{"formula": "iridium monosilicide", "sg": "Pnma, No. 62", "case": "dissolved W, rich limits set by the pure elements or spontaneous vacancies, ignoring other compounds", "xc": "RPBE on r2SCAN geometries", "remark": "the same calculation in r2SCAN missed its lab check; this route is in doubt", "Q (V_Ir mechanism, equilibrium, Ir-rich, from the most stable site) [eV]": 5.24, "Q (V_Ir mechanism, equilibrium, Si-rich, from the most stable site) [eV]": 3.22}
{"formula": "iridium oxide", "sg": "P4₂/mnm, No. 136", "case": "dissolved Os, rich limits set by the pure elements or spontaneous vacancies, ignoring other compounds", "xc": "r2SCAN", "remark": "this method missed its lab check", "Q (V_Ir mechanism, equilibrium, Ir-rich, from the most stable site) [eV]": 8.53, "Q (V_Ir mechanism, equilibrium, O-rich, from the most stable site) [eV]": 5.68}